Calculated properties

Crystal, Symmetry, Functional, Remark, Result, experiment
zirconium tin fluoride (ZrSnF6), "Fm-3m, cubic", HSE06, -, calculated lowest direct bandgap 5.50 eV, -
BaAuSn, P-6m2, r²SCAN, -, net magnetic moment μ 0.00 Bohr magnetons per atom, -
potassium sodium beryllium phosphide (KNaBe2P2), "P2_1/m, monoclinic", r²SCAN, -, ΔEf -0.53 eV per atom, -
VPt2Zn, P4/mmm, r²SCAN, -, bulk modulus 223 GPa, -
Tl3PS4 (thallium tetrathiophosphate), "P-42_1c, tetragonal", r2SCAN+rVV10, -, ΔEf -0.47 eV per atom, -
K3BSe3, "P2_1/m, monoclinic", r2SCAN+rVV10, -, net magnetic moment μ 0.00 Bohr magnetons per atom, -
GdNi2As2, I4/mmm, r²SCAN, -, ΔEf -0.82 eV per atom, -
Fe2Se3S, "Pm, monoclinic", r2SCAN+rVV10, -, density ρ 6.78 g/cm3; formation energy with respect to competing phases 22 meV atom⁻¹; cohesion energy 3.88 eV per atom, -
B-type thulium sesquioxide, -, r²SCAN, 4f moments left out, net magnetic moment μ 0.00 Bohr magnetons per atom, -
lanthanum ruthenium iodide (La2RuI2), "R-3m, rhombohedral", r2SCAN+rVV10, -, density ρ 6.11 g/cm3; cohesion energy 4.61 eV per atom, -
Fe3Cr8S16, C2/m, r²SCAN, -, calculated energy gap 0.00 eV, -
alpha-TeO2, P41212, r2SCAN+rVV10, -, net magnetic moment μ 0.00 Bohr magnetons per atom, -
Nd2O2I, "I4/mmm, tetragonal", r²SCAN, 4f moments left out, maximum local magnetic moment 0.09 μ_B, -
VBr2 (vanadium dibromide), "P-3m1, trigonal", HSE06+D3, -, calculated lowest direct bandgap 3.99 eV; density ρ 4.81 g/cm3, density = 4.52 g/cm³ (298 K)
Sr2Bi3, I4/mmm, r²SCAN, -, density ρ 7.14 g/cm3; formation energy with respect to competing phases 120 meV atom⁻¹; cohesion energy 2.81 eV per atom; D(EF) 0.51 per eV per atom, -
KNiGe, P4/nmm, r2SCAN+rVV10, -, ΔEf -0.16 eV per atom, -